DFT results

| Formula | Space group | Case | Theory | Result |
|---|---|---|---|---|
| BiGaO₃ | Cm | - | r2SCAN | mean atomic volume 13 Å³/atom |
| CaGe₂InRu | Pmmn | - | r2SCAN | calculated band gap 0.0 eV |
| Al2WO6 | P42/mnm | - | r2SCAN | net magnetic moment μ 0.0 μB per atom |
| Nb2MoO6 | Pbcn | - | r2SCAN | maximum magnetic moment on an individual atom 0.52 μ_B; saturation magnetization 0.00 T; energy change from FM to the most stable non-FM ordering -5 meV per magnetic atom |
| Ge₂Mo₃ | Cmme | - | r2SCAN | calculated band gap 0.0 eV |
| As₃KMn₄ | P4/mmm | (001) surface | r2SCAN | ionisation energy 2.0 eV |
| CuAuCrO5 | C2/m | - | r²SCAN+U | calculated direct band gap 0.83 eV |
| TiAg5Hg | P4/nmm | - | r2SCAN | net magnetic moment μ 0.0 μB per atom |
| Hf₂NiO₆ | P2₁2₁2₁ | - | r²SCAN+U | ρ 8.91 g/cc; energy above the lowest-energy combination of other phases 116 meV atom⁻¹ |
| C₃Ti₂W₃ | C2/m | - | r2SCAN | ρ 12.12 g/cc; atomisation energy per atom 7.50 eV/atom; DOS at E_F 0.246 per eV per atom |
| CoIrMnSi | F4̄3m | - | r2SCAN | mean atomic volume 13 Å³/atom |
| Cl₄Cu₂Mn | I4̄2m | - | HSE06 | ΔE_f -1.0 eV/atom |